TiTe3 (P21/m) by r²SCAN+rVV10 -> ρ_calc 6.56 g/cc, E_hull (compound itself excluded from the hull) 40 meV atom⁻¹, atomisation energy per atom 3.69 eV/atom, DOS(E_F) 0.34 per eV per atom
ScTaO4 (#88) by DFT (r2SCAN) -> ρ_calc 7.38 g/cc, E_hull (compound itself excluded from the hull) 63 meV atom⁻¹, atomisation energy per atom 7.28 eV/atom